Computed values

the Hf1 O4 V1 (010) surface (P2/c) (10.2 Å film) was studied in hybrid DFT (HSE06), where its largest atomic spin magnetic moment equals 0.837 μB.

Ba5 Mg1 (P4/mmm) was studied in DFT (r2SCAN), where its computed bandgap equals 0.0 eV.

Mo substituting for Ta in TaS2 (R-3m) (1 in 8) was studied in HSE06+D3(BJ), where its substitution energy E_sub equals 1.7 eV.

Within hybrid DFT (HSE06), the Cr1 Mn3 V4 (110) surface (P4/mmm) (10.1 Å film) is found to have a computed bandgap of 0.0 eV.

Within PET-OMat-S (machine-learned potential), Ru2Co4Cu (P3m1) is found to have a formation enthalpy of 0.1 eV per atom.

Within hybrid DFT (HSE06), a V(Ti)⁰ center in Ge2 Ta1 Ti2 Zr1 (P4mm) (24-atom cell, from the pure elements) (remark: doubtful: it includes the strain energy of another functional's geometry) is found to have a formation energy of 1.8 eV.

the Br2 Cl4 Cs2 Te1 (100) surface (I4/mmm) (11.3 Å film) was studied in HISS, where its computed bandgap equals 3.5 eV.

An atomically thin sheet of In1 O3 Sb1 (R-3) (2 layers) was studied in MS0, where its direction-averaged hole mass m_h (harmonic mean) equals 2.011 m₀.

Within DFT-LDA, a Te(i)⁰ center in Hf4 In1 Te8 (R-3m) (52-atom cell, from the pure elements) (remark: doubtful: it includes the strain energy of another functional's geometry) is found to have a formation energy of 0.7 eV.

Within DFT (r2SCAN), H6 Li1 Na2 Rh1 (Fm-3m) is found to have an atomic volume of 9 Å³ per atom.

Within DFT-LDA, a neutral Ba vacancy in Ba2CaMg3 (P4/mmm) (24-atom cell, from the pure elements) is found to have a formation energy of 1.9 eV.

Within DFT (r2SCAN), the magnesium selenite (100) surface (Pnma) (5.9 Å film) is found to have an E_vac − E_VBM of 6.9 eV.

Al1 In2 N8 Sc2 Y3 (P2/m) was studied in DFT-LDA (remark: doubtful: it includes the strain energy of another functional's geometry), where its formation enthalpy equals -1.4 eV per atom.

P substituting for Sb in Y3Cu3Sb4 (I-43d) (1 in 16) was studied in TPSSh, where its computed largest gap near E_F equals 0.732 eV and its computed occupied-unoccupied gap equals 0.732 eV.

Ga1 Li1 S1 Se1 (I2_12_12_1) was studied in PET-MAD-S 1.6+D3(BJ) (machine-learned potential), where its incompressibility equals 44 GPa.

Within hybrid DFT (HSE06), the (11-20) surface of RbGeVCl6 (P312) (6.5 Å film) is found to have a magnetic moment of 0.2 μB/atom.

A Hg(S)⁰ center (site 1 of 4) in Hg2 S4 Se3 Zn5 (Cm) (42-atom cell) was studied in DFT (PBEsol), where its computed occupied-unoccupied gap equals 0.000 eV.

the ordered Cd0.8Hg0.2Se (11-20) surface (R3m) (4.3 Å film) was studied in DFT-LDA (remark: doubtful: it includes the strain energy of another functional's geometry), where its surface energy equals 0.4 J/m2.

A Pb(Ag) center in Ag2 Mg1 S4 Sn1 (P-42m) (1 in 8) was studied in DFT (r2SCAN), where its lattice parameter a equals 5.665 angstrom, its c-axis lattice parameter equals 6.126 angstrom, its mean distance between the dopant and its 4 nearest neighbours equals 2.810 angstrom and its volume change per atom equals 2.951 %.

Cu2 Fe4 Ti5 Zr1 (I4/mmm) was studied in PET-OMat-S (machine-learned potential), where its polycrystalline shear modulus in the Voigt-Reuss-Hill approximation equals 52.55 GPa, its Hill-averaged Young's modulus equals 140.5 GPa, its Γ-point frequency of the computational cell's topmost phonon branch equals 281.8 cm^-1, its formation energy referenced to the P4/mmm phases of Zr3Fe2Cu and Ti3Fe2Cu equals 32.20 meV per atom, its ν (Hill average) equals 0.337 and its aggregate compressional wave velocity V_P equals 5.623 km/s.

Within optB88-vdW, a Bi(Sb) center in Sb1 Sc4 Te3 (Cmmm) (1 in 4) (remark: doubtful: it includes the strain energy of another functional's geometry) is found to have a substitution energy E_sub of 0.7 eV.

A V(P)⁰ center (site 3 of 3) in Ga6 In1 P7 (R3) (28-atom cell, from the pure elements) was studied in PBEsol+D3(BJ) (remark: doubtful: it includes the strain energy of another functional's geometry), where its formation energy equals 3.2 eV.

Mo5 S7 Se1 Te2 (Cm) was studied in HSE06+D3(BJ), where its computed minimum direct energy gap equals 1.858 eV and its direction-averaged hole mass m_h (harmonic mean) equals 0.873 m₀.

the ordered Ge0.25Si0.75 (100) surface (Pmmn) (11.7 Å film, hydrogen-capped) was studied in HISS, where its computed minimum direct energy gap equals 1.886 eV.